## 3C-silicon carbide in F-43m, -3% biaxial strain in the (001) plane, other dimensions held
MACE-MPA-0+D3(BJ) (machine-learned potential) results
elastic strain energy: 31.58 meV/atom
mean in-plane stress (negative in compression): -17.46 GPa

## Ga2AlPAs2 in Cm, +2% biaxial strain in the (001) plane, other dimensions held
PET-OMAD-S (machine-learned potential) results
elastic strain energy: 8.444 meV/atom
mean in-plane stress (negative in compression): 2.985 GPa

## Ruddlesden-Popper barium orthostannate in I4/mmm, -1.5% biaxial strain in the (110) plane
MACE-MPA-0 (machine-learned potential) results
elastic strain energy: 5.090 meV/atom
mean in-plane stress (negative in compression): -3.274 GPa

## InGaAs2 in P3m1, +0.75% biaxial strain in the (11-20) plane
PET-MAD-S 1.6 (machine-learned potential) results
elastic strain energy: 1.081 meV/atom
mean in-plane stress (negative in compression): 0.897 GPa

## Cu5FeSe6 in P3m1, +3% biaxial strain in the (0001) plane
DFT-PBEsol results
remark: doubtful
elastic strain energy: 9.823 meV/atom

## Mo6CoAg in Pm-3, -0.8% biaxial strain in the (001) plane
EAM (force field) results
elastic strain energy: 2.953 meV/atom
mean in-plane stress (negative in compression): -3.716 GPa

## SnPtS2Se2 in P3m1, +1.12% shear strain between [11-20] and [0001]
SevenNet-l3i5+D3(BJ) (machine-learned potential) results
elastic strain energy: 0.176 meV/atom
τ: 0.242 GPa

## KLi2BN2 in I4/mmm, +1.5% biaxial strain in the (110) plane
PET-MAD-S 1.6 (machine-learned potential) results
elastic strain energy: 2.356 meV/atom
mean in-plane stress (negative in compression): 2.142 GPa

## B2PN in P-4m2, -2.4% biaxial strain in the (001) plane
DFT-PBEsol results
elastic strain energy: 16.54 meV/atom
mean in-plane stress (negative in compression): -13.10 GPa

## γ-TiCu in P4/nmm, -1.6% uniaxial strain along [100]
EAM (force field) results
elastic strain energy: 0.182 meV/atom
uniaxial stress σ (positive in tension): -0.300 GPa

## HfZrW2P4 in Pmm2, -0.75% biaxial strain in the (010) plane
DFT (r2SCAN) results
elastic strain energy: 1.960 meV/atom
mean in-plane stress (negative in compression): -2.566 GPa

## C54 titanium disilicide in Fddd, +2% biaxial strain in the (001) plane, other dimensions held
MACE-MPA-0 (machine-learned potential) results
elastic strain energy: 10.15 meV/atom
mean in-plane stress (negative in compression): 5.732 GPa

## GeS in R3m, +1.5% biaxial strain in the (0001) plane
DFT (LDA) results
elastic strain energy: 3.220 meV/atom
mean in-plane stress (negative in compression): 1.850 GPa

## Co4GeSi3 in R3, -2.25% biaxial strain in the (0001) plane
DFT-PBE results
elastic strain energy: 14.35 meV/atom
mean in-plane stress (negative in compression): -9.098 GPa

## calcium magnesium metasilicate diopside, +1% biaxial strain in the (001) plane
DFT (LDA) results
elastic strain energy: 1.446 meV/atom
mean in-plane stress (negative in compression): 2.426 GPa

## In7GaP4As4 in Pmm2, -0.8% biaxial strain in the (001) plane
PET-MAD-S 1.6 (machine-learned potential) results
elastic strain energy: 0.846 meV/atom
mean in-plane stress (negative in compression): -0.649 GPa

## RuCoNi in P3m1, +3% biaxial strain in the (0001) plane
PET-OMat-S (machine-learned potential) results
elastic strain energy: 29.63 meV/atom
mean in-plane stress (negative in compression): 12.35 GPa

## Ta2Nb2WC5 in R-3m, -1% biaxial strain in the (0001) plane
PET-MAD-S 1.6 (machine-learned potential) results
elastic strain energy: 2.639 meV/atom
mean in-plane stress (negative in compression): -3.878 GPa

## Hf2S3Se, isolated sheet, +1.5% uniaxial strain in its plane, at right angles to a shortest lattice vector
PET-OMat-S+D3(BJ) (machine-learned potential) results
elastic strain energy: 1.934 meV/atom
σ2D (uniaxial, tensile positive): 1.079 N/m

## BaPbZr2O6 in P4/mmm, +3% uniaxial strain along [110], other dimensions held
DFT-PBEsol results
elastic strain energy: 10.32 meV/atom
uniaxial stress σ (positive in tension): 7.798 GPa

## Ge5Si in Imm2, -2% uniaxial strain along [100]
DFT (LDA) results
elastic strain energy: 4.048 meV/atom
uniaxial stress σ (positive in tension): -3.071 GPa

## HfZrGe2O8 in P2, +0.5% biaxial strain in the (100) plane
PET-MAD-S 1.6 (machine-learned potential) results
elastic strain energy: 0.452 meV/atom
mean in-plane stress (negative in compression): 1.154 GPa

## Ca4ZnO5 in I4/mmm, -0.8% uniaxial strain along [001]
DFT-PBE results
elastic strain energy: 0.530 meV/atom
uniaxial stress σ (positive in tension): -1.450 GPa

## C3Si2 in R3m, -3% biaxial strain in the (11-20) plane
GFN1-xTB (tight binding) results
elastic strain energy: 29.79 meV/atom
mean in-plane stress (negative in compression): -16.12 GPa